Simulation summary

Crystal & Case & Method & Remark & E$_{ads}$ − E$_{ads}$(clean surface), positive if weaker [eV] \\
\hline
HCO adsorbed on Rh(111) precovered with 3.0 PF3 per nm² & 1.01 nm² cell & optB88-vdW//rev-vdW-DF2 & the same calculation in rev-vdW-DF2 missed its lab check on clean surfaces; an adsorbed state may be short-lived & -0.03 \\
CHOH adsorbed on I-precovered Mo(110) with 5.3 I atoms per nm² & slab area 1.12 × 10⁻¹⁴ cm² per cell & RPBE//rev-vdW-DF2 & the same calculation in rev-vdW-DF2 missed its lab check on clean surfaces; an adsorbed state may be short-lived & 0.88 \\